Calculated properties

[DFT-r2SCAN] Mg2Al3B10 (P6/mmm), Ag_Mg center, with 12.5% silver: lattice constant a = 3.023 Å, unit cell dimension c = 16.79 Å, average distance from the impurity site to the 12 nearest atoms = 2.556 Å, volume change per atom = 0.787 %
[r2SCAN+SOC] Au2Ag3 (Fdd2), (0 1 0)-oriented surface, d_slab = 10.5 Å (remark: doubtful: a label or description may not fit the structure that was computed): average DOS within approximately ±0.2 eV of the Fermi level = 0.286 states/eV per atom